Computed values

cubic Zr2C in Fd-3m; r2SCAN+SOC; heat of formation: -0.79 eV atom⁻¹